RPBE//r²SCAN+rVV10 run on otherwise H-covered diamond(110), reaction C2H2(g) → C2H2* (addition to dangling bonds; one C atom bonds to the bare site) at a bare C atom, a neighbouring C bears H, 1.07 nm² cell (remark: not checked against measurements) finished: adsorption energy prior to reaction (negative values indicate binding) = 0.03 eV, E_rxn of the product vs. separated reactants = 0.34 eV
LAK on r²SCAN geometries run on In-Ga-O in the amorphous phase (In:Ga at. ratio 1:5), O atom (bonded to 3 Ga; 2.48 Å from the defect) at an O vacancy (charge +2; the missing O was bonded to 3 Ga; nearest metals Ga at 1.7 Å, Ga at 2.1 Å, Ga at 2.2 Å, Ga at 2.5 Å and Ga at 3.3 Å) (remark: such values missed their lab check; a learned potential made the glass) finished: nuclear quadrupole coupling constant C_Q of ¹⁷O = 3.56 MHz
DD-PBE0 run on O-vacancy defect in a-Ga-Sn-Zn-O of metal composition Ga:Sn:Zn = 1:2:4 (atomic), E_F = E_CBM, μ = ½E(O₂) (remark: a learned potential made the glass; not checked against measurements; some of its traps are shallow in r2SCAN, and may ionise in a larger cell) finished: standard deviation of the site-dependent formation energy for the charge state q = 0 = 0.66 eV
r²SCAN+rVV10 run on Si₂₈B₂₄N₅₄C₈H₁₀ model of amorphous SiBCN with 8 at.% hydrogen, one Xe atom, static, min.-energy site, 1 cell, d(center–nearest atom) = 3.05 Å in pristine glass, min. contact d(Xe···N) = 3.22 Å (remark: the glass is a bond-switching model; bonds of the glass change; counted from a lower form of the glass) finished: maximum guest harmonic frequency in the frozen-host approximation = 90 cm^-1, harmonic vibrational frequency of the guest's 2nd highest mode with the glass atoms frozen = 70 cm^-1, guest harm. vib. freq. (3rd highest, glass fixed) = 50 cm^-1
ωB97M-V/SMD//B3LYP-D4 run on HF-mediated Ti–O bond scission in the TiO₂ model cluster Ti(OH)₃-OTi(OH)₃ in water, 6 additional explicit H₂O, etchant at 1 mol L⁻¹, path starting with binding of the new group at the metal center (remark: this method missed its lab check; the metal has fewer neighbors than in many solids, so may react far more easily than its film; the metal may hold too few waters; ωB97M-V's barriers on metals are below measured ones; forms with a further bridge, which can be much lower, were left out) finished: in vacuo electronic energy contribution to the free energy of activation at 25 °C = 113.8 kJ/mol, implicit solvation term in ΔG‡ (25 °C) = -84.9 kJ/mol, zero-point energy contribution to the Gibbs free energy of activation at 25 °C = 6.3 kJ/mol, thermal enthalpy component of the free energy barrier at 25 °C = -2.7 kJ/mol, entropy term (-TΔS) of the free energy barrier at 25 °C = 6.1 kJ/mol
HSE06 (partly with r²SCAN force constants) + T-matrix and Boltzmann transport run on bixbyite In2O3 (space group Ia-3), Zn on In's site, C2-symmetric In site, charge +3, 2 unpaired electrons, no free-carrier scattering, 1e20 defects/cm³ (remark: the same calculation in r2SCAN missed its lab check on dopants that give free carriers; the defect's scattering is probably a little low; leaves out scattering by the defect's spin or reorientation; rough, as an atom is too loosely held to be harmonic) finished: mean phonon-defect scattering rate τ⁻¹ at 0.5 THz from the force-constant perturbation V_K alone = 0.32 ns⁻¹, mean phonon-defect scattering rate τ⁻¹ at 1 THz from the force-constant perturbation V_K alone = 8.5 ns⁻¹, mean phonon-defect scattering rate τ⁻¹ at 1.5 THz from the force-constant perturbation V_K alone = 120 ns⁻¹, mean phonon-defect scattering rate τ⁻¹ at 2 THz from the force-constant perturbation V_K alone = 60 ns⁻¹, mean phonon-defect scattering rate τ⁻¹ at 3 THz from the force-constant perturbation V_K alone = 130 ns⁻¹, mean phonon-defect scattering rate τ⁻¹ at 4 THz from the force-constant perturbation V_K alone = 130 ns⁻¹
r²SCAN+rVV10 with HSE06 band edges run on ordered Ga₀.₅Al₀.₅Sb (space group P4̄m2, no. 115), Co-for-Ga substitution (CoGa), ordered alloy, chemical potentials referenced to the elemental phases (remark: not checked against measurements) finished: formation energy with the Fermi level at midgap = 1.46 eV, stable charge state q at midgap E_F = -1 e
optB86b-vdW on r²SCAN geometries run on TaN (space group P6̄2m, no. 189), Pt diffusion by exchange with a vacancy, substitutional on the Ta site, paired with V_Ta (remark: not checked against measurements; may not be converged with the cell's size) finished: E_b(solute–vacancy), with E_b > 0 for attraction = 0.03 eV
rev-vdW-DF2 run on scission of Si₃H₈* into SiH₃SiH₂* and SiH₃* on Si-terminated MoSi₂ (112) in its tetragonal form, precovered with 5.6 I atoms per nm², 1.24 nm² of surface per periodic cell (remark: this method missed its lab check on clean surfaces' barriers; the barrier may be far too high, as the path may not begin at the reactant's lowest pose; the surface itself rearranges; the layer rearranges into a higher form than its reference, and a lower one may exist; the search may have missed a lower arrangement of the layer; only an estimate, as no saddle converged) finished: apparent activation energy relative to the gas-phase reactant = 2.09 eV, transition-state energy relative to that on the clean surface, both referenced to the gas phase = 2.11 eV
HSE06-D3(BJ)//r²SCAN+rVV10 run on ScF₃(100), fivefold site, reaction Sc* + 3 F* + 3 Zn(C2H5)2(g) → Sc vacancy + Sc(C2H5)3(g) + 3 ZnF(C2H5)(g) at a top Sc atom (originally bonded to 5 F), simulation cell with a 1.62 nm² cross-section parallel to the surface (remark: r2SCAN+rVV10 missed its lab check on which materials etch; includes a rearrangement of the surface; the vacancy's form may be peculiar to r2SCAN+rVV10) finished: overall reaction energy per removed atom = 9.94 eV
r2SCAN run on cubic GaAs, As–Mg defect pair (AsGa–MgGa), ground-state configuration in each charge state finished: lowest principal elastic dipole moment at charge 0 (positive sign: defect expands the lattice) = 5.0 eV, middle principal value of the elastic dipole tensor P_ij at q = 0 (positive = expands the crystal) = 7.0 eV, elastic dipole tensor, max. principal value (q = 0, > 0 for expansion) = 7.8 eV
PBEsol + Landauer transport run on Ru substituting for Al at the Σ5 (310)[001] symmetric tilt grain boundary in θ-CuAl2, solute coverage of 2.2 nm⁻² (remark: the same calculation in r2SCAN missed its lab check on pure metals' clean boundaries; may include another fault beside the boundary; may not be converged) finished: excess specific resistance relative to the clean boundary = 0.363 fΩ m², areal resistance = 0.810 fΩ m², mean electron reflectance = 43.6 %, area-normalised Landauer conductance, G/A = 0.5386 ×10¹⁵ S/m²